| Formula | Case | Method | Remark | Result |
|---|---|---|---|---|
| non-crystalline In-Ga oxide of metal composition In:Ga = 2:1 | O atom (bonded to 2 In and 1 Ga; to 2 In and 2 Ga without the defect; 2.03 Å from the defect) at an O vacancy (charge 0; the missing O was bonded to 3 In and 1 Ga; nearest metals In at 2.0 Å, In at 2.1 Å, In at 2.1 Å, Ga at 2.3 Å and Ga at 4.0 Å) | HSE06 on r2SCAN geometries | such values missed their lab check; a learned potential made the glass; it may ionize in a larger cell | C_Q(¹⁷O) 5.57 MHz |
| amorphous indium gallium zinc oxide with an atomic ratio of In:Ga:Zn = 3:1:1 | O atom (bonded to 2 In and 2 Zn; 2.56 Å from the defect) at interstitial H (charge +1; as a hydroxyl; nearest metals Zn at 2.3 Å, Zn at 2.5 Å, In at 2.6 Å, In at 2.8 Å and In at 2.8 Å) | LAK on r2SCAN geometries | such values missed their lab check; a learned potential made the glass; includes a lasting rearrangement of the glass | C_Q(¹⁷O) -2.70 MHz |
| non-crystalline In-Zn oxide of metal composition In:Zn = 5:1 | O atom (bonded to 3 In; 3.18 Å from the defect) at interstitial H (charge -1; as a hydroxyl; nearest metals In at 2.6 Å, In at 2.7 Å, In at 2.7 Å, In at 3.0 Å and In at 3.1 Å) | r²SCAN | such values missed their lab check; a learned potential made the glass; it may ionize in a larger cell; metals trap two of the electrons, and in HSE06 such forms are almost never as stable as charge +1; includes a lasting rearrangement of the glass | C_Q(¹⁷O) 4.94 MHz; EFG asymmetry parameter η 0.27 |
| amorphous Ga-Zn oxide (Ga:Zn = 1:2) | O atom (bonded to 1 Ga and 3 Zn; 2.54 Å from the defect) at an O vacancy (charge +2; the missing O was bonded to 1 Ga and 2 Zn; nearest metals Zn at 2.3 Å, Zn at 2.6 Å, Ga at 2.9 Å, Zn at 3.1 Å and Zn at 3.1 Å) | HSE06 on r2SCAN geometries | such values missed their lab check; a learned potential made the glass | C_Q(¹⁷O) -3.33 MHz |
| amorphous indium gallium zinc oxide with an atomic ratio of In:Ga:Zn = 2:3:1 | O atom (bonded to 2 In and 1 Ga; 3.47 Å from the defect) at interstitial H (charge +1; as a hydroxyl; nearest metals Ga at 2.6 Å, Zn at 2.6 Å, In at 2.7 Å, In at 2.7 Å and In at 2.7 Å) | r²SCAN | such values missed their lab check; a learned potential made the glass; the structure isn't a minimum in HSE06; includes a lasting rearrangement of the glass | C_Q(¹⁷O) 4.40 MHz; EFG asymmetry parameter η 0.37 |
| amorphous indium gallium zinc oxide with an atomic ratio of In:Ga:Zn = 1:1:2 | O atom (bonded to 1 In, 1 Ga and 1 Zn; 2.96 Å from the defect) at an O vacancy holding one H (charge +1; as H on metal; the missing O was bonded to 1 Ga and 2 Zn; nearest metals Ga at 1.9 Å, Zn at 1.9 Å, Zn at 2.5 Å, Ga at 3.3 Å and Zn at 3.4 Å) | HSE06 on r2SCAN geometries | such values missed their lab check; a learned potential made the glass | C_Q(¹⁷O) 4.46 MHz |
| amorphous In-Zn oxide (In:Zn = 1:2) | O atom (bonded to 2 In and 2 Zn; 3.37 Å from the defect) at interstitial H (charge +1; as a hydroxyl; nearest metals Zn at 2.5 Å, In at 2.6 Å, Zn at 2.6 Å, Zn at 2.6 Å and In at 3.0 Å) | HSE06 on r2SCAN geometries | such values missed their lab check; a learned potential made the glass; includes a lasting rearrangement of the glass | C_Q(¹⁷O) -2.22 MHz |
| amorphous In-Ga-Zn oxide (In:Ga:Zn = 3:2:1) | O atom (of a hydroxyl; neighbours In at 2.16 Å (which has 6 O), In at 2.30 Å (5 O), In at 2.37 Å (6 O); H at 0.979 Å; 0.98 Å from the defect) at interstitial H (charge +1; as a hydroxyl; nearest metals In at 2.5 Å, In at 2.5 Å, In at 2.6 Å, In at 3.1 Å and Ga at 3.3 Å) | r²SCAN | such values missed their lab check; a learned potential made the glass | C_Q(¹⁷O) -5.11 MHz; EFG asymmetry parameter η 0.28 |
| non-crystalline In-Zn oxide of metal composition In:Zn = 2:1 | O atom (bonded to 4 In; 2.71 Å from the defect) at an O vacancy holding two H (charge 0; as two H on metals; the missing O was bonded to 4 In; nearest metals In at 2.1 Å, In at 2.3 Å, In at 2.4 Å, In at 2.8 Å and Zn at 3.7 Å) | LAK on r2SCAN geometries | such values missed their lab check; a learned potential made the glass | C_Q(¹⁷O) -1.95 MHz |
| non-crystalline Ga-Zn oxide of metal composition Ga:Zn = 2:1 | O atom (bonded to 1 Ga and 2 Zn; 2.77 Å from the defect) at an O vacancy with one H 3.5 Å away (charge -1; as H on metal; the missing O was bonded to 2 Ga and 1 Zn; the metals nearest to the vacant site are Ga at 1.3 Å, Ga at 1.8 Å, Zn at 2.1 Å, Ga at 3.2 Å and Ga at 3.5 Å) | r²SCAN | such values missed their lab check; a learned potential made the glass; metals trap two of the electrons | C_Q(¹⁷O) 6.82 MHz; EFG asymmetry parameter η 0.38 |
| non-crystalline Ga-Zn oxide of metal composition Ga:Zn = 1:5 | O atom (bonded to 4 Zn at 1.94 to 2.16 Å), defect-free, quenched sample 3 | HSE06 on r2SCAN geometries | such values missed their lab check; a learned potential made the glass | C_Q(¹⁷O) 2.15 MHz |
| amorphous Ga-Zn oxide (Ga:Zn = 1:1) | O atom (bonded to 2 Ga and 1 Zn at 1.87 to 1.97 Å), defect-free, quenched sample 5 | r²SCAN | such values missed their lab check; a learned potential made the glass | C_Q(¹⁷O) 5.32 MHz; EFG asymmetry parameter η 0.15 |
| amorphous In-Zn oxide (In:Zn = 1:1) | O atom (bonded to 4 In; 3.37 Å from the defect) at interstitial H (charge -1; as a hydroxyl; nearest metals In at 2.6 Å, Zn at 2.6 Å, In at 2.6 Å, In at 2.9 Å and Zn at 2.9 Å) | HSE06 on r2SCAN geometries | such values missed their lab check; a learned potential made the glass; metals trap two of the electrons, and in HSE06 such forms are almost never as stable as charge +1; includes a lasting rearrangement of the glass | C_Q(¹⁷O) 2.16 MHz |
| amorphous In-Ga-Zn oxide (In:Ga:Zn = 1:1:4) | O atom (bonded to 2 In and 2 Zn; 3.33 Å from the defect) at an O vacancy holding one H (charge -1; as H on metal; the missing O was bonded to 1 In, 1 Ga and 2 Zn; nearest metals Ga at 1.9 Å, Zn at 2.1 Å, In at 2.4 Å, Zn at 2.6 Å and In at 3.3 Å) | LAK on r2SCAN geometries | such values missed their lab check; a learned potential made the glass; it may ionize in a larger cell; metals trap two of the electrons, and in HSE06 such forms are almost never as stable as charge +1 | C_Q(¹⁷O) 2.42 MHz |
| amorphous indium gallium zinc oxide with an atomic ratio of In:Ga:Zn = 1:4:1 | O atom (bonded to 4 Ga; 3.94 Å from the defect) at an O vacancy holding one H (charge +1; as H on metal; the missing O was bonded to 2 Ga and 1 Zn; nearest metals Ga at 1.7 Å, Ga at 2.2 Å, Zn at 2.7 Å, Ga at 2.9 Å and Ga at 3.5 Å) | LAK on r2SCAN geometries | such values missed their lab check; a learned potential made the glass | C_Q(¹⁷O) 1.65 MHz |
| non-crystalline In-Zn oxide of metal composition In:Zn = 1:3 | O atom (bonded to 1 In and 4 Zn; 3.37 Å from the defect) at an O vacancy (charge +2; the missing O was bonded to 4 Zn; nearest metals Zn at 1.9 Å, Zn at 2.1 Å, Zn at 2.4 Å, Zn at 2.9 Å and Zn at 2.9 Å) | HSE06 on r2SCAN geometries | such values missed their lab check; a learned potential made the glass | C_Q(¹⁷O) 1.34 MHz |